Simulation summary

## 4H-SiC [P63mc], carbon self-interstitial paired with a titanium substitutional on silicon, 4H polytype, charge -1, spin 1/2, on the quasi-cubic site of Si, about Cs symmetry, nucleus: Si with 4 C at 1.85 to 1.90 Å, 2.89 Å from the atom with the most spin, mean of 2 alike
r²SCAN on HSE06 geometries results
remark: the isotropic part lacks core polarization
isotropic hyperfine interaction with the ²⁹Si nucleus: -22.2 MHz
²⁹Si dipolar hyperfine coupling T (A∥ = a_iso + 2T): -0.72 MHz

## bulk MgF2 crystal [P42/mnm], etch reaction MgF2(s) + 2 CH3COOH(g) → Mg(CH3COO)2(g) + 2 HF(g)
r²SCAN+rVV10 results
overall reaction energy per removed atom: 3.44 eV

## single Ag adatom on 3% biaxially tensile-strained Ru(0001)
transition-state theory on RPBE with r²SCAN+rVV10's prefactor results
remark: not checked against measurements; only a scale, as the barrier is under 3 kT
site-to-site jump frequency per path along the easiest direction at 25 °C: 1.2e+11 s⁻¹
site-to-site jump frequency per path along the easiest direction at 100 °C: 1.9e+11 s⁻¹
site-to-site jump frequency per path along the easiest direction at 250 °C: 3.2e+11 s⁻¹
site-to-site jump frequency per path along the easiest direction at 400 °C: 4.3e+11 s⁻¹

## amorphous indium gallium oxide with an atomic In:Ga ratio of 1:2, O atom (bonded to 1 In and 2 Ga; 2.97 Å from the defect) at an O vacancy (charge +2; the missing O was bonded to 2 In and 1 Ga; nearest metals Ga at 2.1 Å, In at 2.2 Å, In at 2.4 Å, Ga at 2.9 Å and Ga at 3.4 Å)
DFT-r2SCAN results
remark: not checked against measurements; a learned potential made the glass; without the cell's charged background, about 0.2 eV higher per unit of positive charge; with the core hole its sign may differ
initial-state O 1s core-level shift (CLS) from the mean O binding energy in the defect-free film: 0.03 eV
O 1s BE shift (initial state only, same atom, defective minus pristine): 0.20 eV

## cyclo[CH(CH3)CH2CH2CH2CH2] surface species on iridium (100)
optB88-vdW//rev-vdW-DF2 results
remark: the same calculation in rev-vdW-DF2 missed its lab check on binding energies
ΔG of adsorption at 200 °C and a pressure of 10 Pa, harmonic adsorbate model: 0.27 eV
ΔG of adsorption at 300 °C and a pressure of 10 Pa, harmonic adsorbate model: 0.52 eV
ΔG of adsorption at 400 °C and a pressure of 10 Pa, harmonic adsorbate model: 0.78 eV

## Ni(CH3NC(CH3)NCH2)* → Ni* + CH3NC(CH3)NCH2* on the Al-terminated NiAl(100) surface
RPBE//rev-vdW-DF2 results
remark: the saddle has no imaginary mode on a rigid slab; an earlier saddle may be higher
intrinsic activation energy of the surface step, from the adsorbed reactant: 0.96 eV

## wurtzite AlN [P63mc], B on Al's site next to a vacancy of N, net spin 0 μB at charge +1 and 1 μB at charge 0
HISS results
remark: such values missed their lab check
structural relaxation energy of the q = +1 state from the atomic positions of the q = 0 state: 1.10 eV
Huang-Rhys parameter for charge state +1, from the relaxed geometry of charge state 0: 13
1D effective phonon energy ħΩ, charge +1, +1/0 CCD: 81 meV
structural relaxation energy of the q = 0 state from the atomic positions of the q = +1 state: 0.86 eV
Huang-Rhys parameter for charge state 0, from the relaxed geometry of charge state +1: 11
1D effective phonon energy ħΩ, charge 0, +1/0 CCD: 75 meV

## bixbyite In2O3, tin substitutional on indium paired with a carbon substitutional on oxygen, in its lowest form at each charge
DD-r²SCAN results
remark: the pair may not be bound; its two charges lie on unlike sites or axes; not checked against measurements
charge-state transition level (+2/0) referenced to the VBM: 2.73 eV
shift per unit pressure of the (+2/0) defect level measured from the valence band edge, ET − EV: -4 meV/GPa
pressure derivative of the (+2/0) level depth below the conduction-band minimum: 39 meV/GPa

## initially bare Rh(111), after adsorbing 5.4 Br per nm², reaction Br(g) → Br(surface), 0.75 nm² cell
RPBE//r²SCAN+rVV10 results
remark: r2SCAN+rVV10 missed its lab check; r2SCAN+rVV10's magnetism here may be an artefact
coverage-averaged reaction energy, 0 → this coverage: -2.60 eV

## an intermediate of the gas-phase protolysis Ta(OH)2Br3 + H2O → Ta(OH)3Br2 + HBr, singlet, whose only reacting bonds are the old H-O and the new Ta-O
r²SCAN-D4//ωB97X-D3(BJ) results
remark: not checked against measurements
enthalpy minus the summed enthalpies of the isolated reactants, all at 298 K: -17.2 kJ/mol

## polar orthorhombic (Pca21) HfO2 with Al on 9.38% of the cation sites and V on 9.38% of the cation sites, stress-free, one quasi-random Hf26Al3V3O64 cell
HSE06 on r²SCAN+rVV10 geometries results
remark: not checked against measurements
calculated band gap (counting any defect levels): 3.12 eV

## reaction Hf(CH3)2Cp2* → Hf(CH3)2(Cp)* + (Cp)* on Si-terminated HfSi(210) (axes b < c < a)
harmonic transition-state theory on rev-vdW-DF2 results
remark: this method missed its lab check on barriers; DFT didn't follow the whole path
log10(k1/s⁻¹), forward step, T = 200 °C: -0.2
log10(k1/s⁻¹), forward step, T = 300 °C: 1.9
log10(k1/s⁻¹), forward step, T = 400 °C: 3.4
log10 kb (s⁻¹ per site, unit coverages) at 300 °C: -8.4
log10 of the probability of reaction per surface impingement from the gas at 300 °C: -5.4

## amorphous phase of In-Ga-Zn-O with 3:2:1 cation stoichiometry, O atom (bonded to 3 In; 2.94 Å from the defect) at an O vacancy (charge +2; the missing O was bonded to 4 In; nearest metals In at 2.4 Å, In at 2.4 Å, In at 2.6 Å, In at 2.7 Å and Ga at 3.3 Å)
HSE06 on r²SCAN geometries results
remark: such values missed their lab check; a learned potential made the glass; includes a lasting rearrangement of the glass
¹⁷O quadrupole coupling C_Q (eQV_zz/h): 5.88 MHz

## GaN, osmium substitutional on gallium, charge 0, spin 1/2, about Cs symmetry, nucleus: Ga with 4 N at 1.93 to 1.95 Å, 3.13 Å from the atom with the most spin, mean of 2 alike
PBEsol on HSE06 geometries results
remark: the sign means little, as η is near 1
CQ(⁶⁹Ga): -6.35 MHz

## HfZrO4 [Pc], F on O's site next to W on Hf's site, polar orthorhombic phase, Hf and Zr in alternate (001) planes, charge +1, spin 1, on the O site with 2 Hf and 1 Zr at a mean 2.11 Å, about C1 symmetry, nucleus: Hf with 7 O at 2.03 to 2.24 Å, 3.42 Å from the atom with the most spin
r²SCAN on HSE06 geometries results
Voronoi spin population of the atom: 0.005 electrons

## amorphous phase of In-Ga-Zn-O with 2:3:1 cation stoichiometry, O atom (bonded to 2 Ga and 1 Zn; 3.03 Å from the defect) at interstitial H (charge -1; as H on metal; nearest metals Zn at 1.7 Å, Zn at 2.0 Å, In at 2.4 Å, In at 2.8 Å and Ga at 3.6 Å)
DFT-r2SCAN results
remark: not checked against measurements; a learned potential made the glass; usually not the lowest form at this charge; includes a lasting rearrangement of the glass; without the cell's charged background, about 0.2 eV higher per unit of positive charge; with the core hole its sign may differ
initial-state O 1s core-level shift (CLS) from the mean O binding energy in the defect-free film: -0.02 eV
O 1s BE shift (initial state only, same atom, defective minus pristine): -0.03 eV